Crystal; Space group; System; Method; Remark; Result
CoV2Se4; C2/m, #12; (010) facet, slab thickness = 5.0 Å; DFT (PBEsol); -; magnetic moment per atom 0.14 μB/atom
InGa5P2As4; Pm, #6; neutral As on the Ga site (site 5 of 5), 24-site supercell; DFT (PBEsol); -; "mean radial shift ⟨Δr⟩ of the defect's first neighbours (negative if inward) 0.100 Å; largest displacement of a host atom 0.195 Å"
Sr4ZrTiMn2O12; I4/mmm, #139; -; DFT-LDA; "not the ground state; doubtful: the cell and its end members may not have kept one structure"; energy of mixing ΔE_mix (reference states: Sr2TiMnO6 and Sr2ZrMnO6, both in space group P4/mmm) -4.567 meV atom⁻¹
M'-YTaO4; -; (010) facet, slab thickness = 10.8 Å; BLYP; -; IP 7.22 eV